Computed values

PET-OMat-S (machine-learned potential) gives MoGd$_3$O$_6$ (R$\bar{3}$, no. 148) a lowest optical phonon at the zone centre (negative if imaginary) of 85.86 cm⁻¹. DFT (LDA) predicts that In$_3$BP$_3$As (Amm2, no. 38) has a volume of 22 Å³ per atom. DFT-PBEsol predicts that PdYSi$_2$ (R$\bar{3}$m, no. 166) has a theoretical band gap of 0.0 eV. hybrid DFT (HSE06) predicts that AgBi$_2$Sc$_3$Se$_8$ (R3m, no. 160) has a theoretical smallest direct gap of 1.798 eV. PBEsol+SOC predicts that MnCaF$_6$ (R$\bar{3}$m, no. 166) has a net moment of 0.4 μB per atom. hybrid DFT (HSE06) gives InPt$_2$F$_8$ (C2/m, no. 12) (remark: doubtful: it includes the strain energy of another functional's geometry) an energy of formation of -1.7 eV per atom. DFT (r2SCAN) gives ordered Cd$_{0.8}$Mg$_{0.2}$S$_{0.8}$Se$_{0.2}$ (R3m, no. 160) (+1.6% biaxial strain in the (11-20) plane) a lowest optical phonon at the zone centre (negative if imaginary) of 28.88 cm⁻¹. DFT-PBEsol gives Ca2GaIO6 (R3) a theoretical smallest direct gap of 3.094 eV. DFT (r2SCAN) predicts that BiInY$_2$O$_7$ (Ama2, no. 40) has a mean distance from In to its 7 nearest neighbours of 2.289 Å. PET-OMat-S (machine-learned potential) predicts that Rh$_2$VMg (P4/mmm, no. 123) has an energy of formation of -0.5 eV per atom. MACE-MPA-0 (machine-learned potential) predicts that PbCoRuO$_6$ (P312, no. 149) (at 8 GPa) (remark: without LO-TO splitting) has a top optical phonon of 607 cm⁻¹. r²SCAN+D3(BJ) predicts that ZrSe$_2$Br$_2$ (C2/m, no. 12) (-3.6% biaxial strain in the (001) plane) (remark: without LO-TO splitting) has a top optical phonon of 328 cm⁻¹. DFT (r2SCAN) predicts that InCuNi$_2$ (P4/mmm, no. 123) has a resistivity at 300 K of 8 μΩ cm. PET-OMat-S (machine-learned potential) gives RuPdCaGe$_2$ (I$\bar{4}$m2, no. 119) a lowest optical phonon at the zone centre (negative if imaginary) of 131.1 cm⁻¹. DFT (r2SCAN) predicts that SnGaMg$_5$ (P4/mmm, no. 123) has a lattice constant a of 4.661 Å, a lattice constant c of 7.096 Å, a density of 3.339 g/cm³ and a mean distance to the nearest neighbour of 2.867 Å. WC predicts that CaPtLi2 (P4/mmm) (on the lattice of CaPtAu2) (remark: doubtful) has a mean Fermi velocity of 5.165 10⁵ m/s.